DFT results

According to DD-RSH-CAM, Mg vacancy in MgSn(BO3)2 (R-3) (remark: further charges may be stable) has a transition level above valence band (-1/-2) of 3.08 eV and a transition level below conduction band (-1/-2) of 4.77 eV.